* MoS2 (molybdenum(IV) sulfide) (P6_3/mmc), 2H polytype, in tension along [2-1-10], other stresses relaxed: r²SCAN+rVV10 (remark: on a k-mesh that may miss the band edges) computed bandgap under a tensile strain of 0% 1.02 eV, computed bandgap under a tensile strain of 1% 1.01 eV, computed bandgap under a tensile strain of 2.5% 0.90 eV, computed bandgap under a tensile strain of 5% 0.70 eV, computed bandgap under a tensile strain of 7.5% 0.53 eV, computed bandgap under a tensile strain of 10% 0.39 eV
* Ge (Fd-3m), ordered alloy with Si on 1 of 2 Ge sites, neutral GeSi cell of symmetry F-43m, in tension along [111], other stresses relaxed: HSE06 on r²SCAN geometries (remark: on a coarse k-mesh that may miss the band edges) band gap at the r2SCAN peak stress (highest occupied to lowest unoccupied level, zero if the solute adds carriers) 0.00 eV